DFT results

With MACE-MPA-0 (machine-learned potential), we obtain for LaIrAs [I4$_{1}$md, No. 109] (-3% uniaxial strain along [100]) an elastic strain energy of 4.586 meV/atom and a σ$_{uniaxial}$ (tensile > 0) of -2.208 GPa. With DFT (r2SCAN), we obtain for SnGe$_{3}$S$_{4}$ [Pmmm, No. 47] an electronic density of states near the Fermi level (within about 0.2 eV) of 0.025 states/eV per atom. With AK13, we obtain for NaCu$_{2}$InTiSe$_{4}$ [P$\bar{4}$2m, No. 111] (on the lattice of Cu2AgInTiSe4) (remark: doubtful) an average electron effective mass of 3.04 m₀. With WC, we obtain for CsLiZnTe2 [I-4m2] a bulk modulus B$_{0}$ of 23 GPa.